Computed values

[r2SCAN+rVV10] single Co adatom on one layer of pseudomorphic Ru on Mo(110) (remark: this method missed its lab check on metal adatoms; the adatom is partly embedded, or the surface buckles under it; probably depends on the cell's size; the added element's arrangement is assumed): adatom adsorption energy, E_ads = E(slab+atom) − E(slab) − E(atom) = -4.163 eV
[RPBE] single boron atom on the (100) face of copper (remark: not checked against measurements): adatom adsorption energy, E_ads = E(slab+atom) − E(slab) − E(atom) = -4.987 eV